Calculated properties

Within hybrid DFT (HSE06), a Mo substitutional on Be (MoBe) in wurtzite BeO (space group P63mc) is found to have a nearest-neighbour Mo–O distance, charge state +4 of 1.76 Å, a magnitude of the Mo displacement from its lattice site for defect charge +4 of 0.22 Å, a nearest-neighbour Mo–O distance, charge state +3 of 1.76 Å, a magnitude of the Mo displacement from its lattice site for defect charge +3 of 0.28 Å, a nearest-neighbour Mo–O distance, charge state +2 of 1.86 Å and a magnitude of the Mo displacement from its lattice site for defect charge +2 of 0.25 Å.